First-principles data

Calculations on Y₄InAl₃ [P4/mmm] with r2SCAN yield an enthalpy of formation of -0.5 eV per atom.
Calculations on Ba4As2IBr [P2/m] with r2SCAN+rVV10 yield a convex hull distance ΔE_hull of 7 meV atom⁻¹, a cohesive energy of 4.06 eV per atom, a volumetric mass density of 4.73 g cm⁻³ and a SOC-corrected formation energy of -1.814 eV per atom.